Calculated properties

O on Se's site beside O on Se's site in the same plane in free-standing monolayer 2H-WSe2
functional: HSE06
remark: not checked against measurements
E<sub>f</sub>(q = 0), O<sub>2</sub> gas and solid Se references: -2.67 eV